| crystal | space group | system | functional | remark | formation energy E_f [eV] |
|---|---|---|---|---|---|
| Hf2MoGa5 | I4/mmm | neutral gallium antisite on the molybdenum site, 32-atom host supercell, chemical potentials taken from the elemental phases | HSE | doubtful: it includes the strain energy of another functional's geometry | -1.12 |
| WRh5 | P-62m | neutral vacant tungsten site, W-rich limit, 36-atom supercell | MACE-MPA-0 (machine-learned potential) | - | 2.97 |
| Ba4SnP | P4/mmm | neutral P-on-Sn antisite, 24-atom cell, from the pure elements | GGA-PBEsol | - | -0.70 |
| CaMg6Cu6 | P6/mmm | neutral Ca-on-Mg antisite (14-fold site), 39-atom cell, from the pure elements | GGA-PBEsol | - | 0.31 |
| Ti5Ge2Sb | I4/mcm | neutral vacant antimony site, 32-atom host supercell, chemical potentials taken from the elemental phases | PET-MAD-S 1.6 (machine-learned potential) | - | 4.70 |
| Cd5Zn3Se6Te2 | R3m | neutral Te interstitial, 48-atom cell, from the pure elements | HSE | - | 1.71 |
| filled beta-Mn-type Mo3Ni2N | - | neutral vacant molybdenum site, 24-atom host supercell, chemical potentials taken from the elemental phases | GGA-PBEsol | - | 2.71 |
| HgZn4S3Se2 | Imm2 | neutral selenium antisite on the sulfur site (site 3 of 3), 30-atom host supercell, chemical potentials taken from the elemental phases | r²SCAN | - | 0.19 |
| NbCo3 | P3m1 | neutral vacant cobalt site (site 2 of 5), Co-rich limit, 36-atom supercell | GGA-PBEsol | not the ground state | 1.99 |
| Ba2CuGe3 | Fmmm | neutral copper antisite on the germanium site (site 1 of 2), 24-atom host supercell, chemical potentials taken from the elemental phases | GGA-PBEsol | - | 1.51 |
| La3Pt2NiIn3 | P31m | neutral indium self-interstitial, 27-atom host supercell, chemical potentials taken from the elemental phases | HSE | doubtful: it includes the strain energy of another functional's geometry | 2.58 |
| Sr3Cu2Fe2As4 | P-3m1 | neutral Fe-on-Cu antisite, 33-atom cell, from the pure elements | HSE | doubtful: it includes the strain energy of another functional's geometry | 0.54 |
| RbNa2Cu3P2 | R-3m | neutral vacant sodium site, 32-atom host supercell, chemical potentials taken from the elemental phases | LDA | doubtful: it includes the strain energy of another functional's geometry | 1.78 |
| HfSn3S6Se2 | C2/m | neutral sulfur antisite on the selenium site, 24-atom host supercell, chemical potentials taken from the elemental phases | PET-MAD-S 1.6 (machine-learned potential) | - | -0.24 |
| AuAgCu2 | P4/mmm | neutral vacant copper site, 32-atom host supercell, chemical potentials taken from the elemental phases | r²SCAN | - | 0.49 |
| Ba4PdSeI2 | P2/m | neutral palladium self-interstitial, 32-atom host supercell, chemical potentials taken from the elemental phases | HSE | doubtful: it includes the strain energy of another functional's geometry | -0.51 |
| Y4N2S2Se | C2/m | neutral selenium antisite on the sulfur site, 27-atom host supercell, chemical potentials taken from the elemental phases | rev-vdW-DF2 | doubtful: it includes the strain energy of another functional's geometry | 0.62 |
| La8PtGe5 | I-4 | neutral vacant germanium site (site 2 of 2), 28-atom host supercell, chemical potentials taken from the elemental phases | r²SCAN | - | 2.63 |
| TiHfTaSe6 | P3m1 | neutral interstitial hydrogen, 36-atom host supercell, chemical potentials taken from the elemental phases | r²SCAN | doubtful: it includes the strain energy of another functional's geometry | 0.78 |
| SrW4O12 | Im-3m | neutral interstitial hydrogen, 34-atom host supercell, chemical potentials taken from the elemental phases | vdW-DF2 | doubtful: it includes the strain energy of another functional's geometry | 3.02 |
| ScV4Al8 | I4/mmm | neutral scandium antisite on the vanadium site, 26-atom host supercell, chemical potentials taken from the elemental phases | r2SCAN+rVV10 | doubtful: the cells may be in different spin or electronic states, so their differences needn't come from the stated change | 0.50 |
| Au2Zn3Sn2 | P63/mmc | neutral Au interstitial, 42-atom cell, from the pure elements | GGA-PBEsol | doubtful: a label or description may not fit the structure that was computed | 0.49 |
| YNb2Fe2 | I4/mmm | neutral interstitial nitrogen, 25-atom host supercell, chemical potentials taken from the elemental phases | r2SCAN+rVV10 | - | -1.72 |
| Ba6S5Te | C2/m | neutral vacant sulfur site (site 3 of 3), 36-atom host supercell, chemical potentials taken from the elemental phases | HSE | doubtful: it includes the strain energy of another functional's geometry | 5.02 |
| In3Ga2P4As | Cm | neutral Cu interstitial, 30-atom cell, from the pure elements | SCAN+rVV10 | doubtful: it includes the strain energy of another functional's geometry | 1.76 |
| TaPt2S2Se4 | P3m1 | neutral tantalum antisite on the platinum site (next to 3 S and 3 Se), 36-atom host supercell, chemical potentials taken from the elemental phases | PET-MAD-S 1.6 (machine-learned potential) | doubtful: it includes the strain energy of another functional's geometry | -1.17 |
| Cs2TiP2 | Ibam | neutral interstitial hydrogen, 30-atom host supercell, chemical potentials taken from the elemental phases | MACE-MPA-0 (machine-learned potential) | - | -0.07 |
| La2Au6Al | P-3m1 | neutral gold antisite on the lanthanum site, 27-atom host supercell, chemical potentials taken from the elemental phases | rMS-RPBEl | doubtful: it includes the strain energy of another functional's geometry | 3.62 |
| ZnGa3Al12 | P4/mmm | neutral vacant aluminum site (site 1 of 5), 32-atom host supercell, chemical potentials taken from the elemental phases | HSE | doubtful: it includes the strain energy of another functional's geometry | 0.27 |
| In2Ga2P3As | Pm | neutral P vacancy (site 6 of 6), 32-atom cell, from the pure elements | TM | doubtful: it includes the strain energy of another functional's geometry | 2.26 |
| Pd3Cu5 | Cmmm | neutral vacant palladium site (next to 8 Cu and 4 Pd), Cu-rich limit, 32-atom supercell | r2SCAN+D3(BJ) | doubtful: it includes the strain energy of another functional's geometry | 1.48 |
| Y3Sc2InN6 | P-3m1 | neutral yttrium antisite on the scandium site, 36-atom host supercell, chemical potentials taken from the elemental phases | SevenNet-0 (machine-learned potential) | - | 0.41 |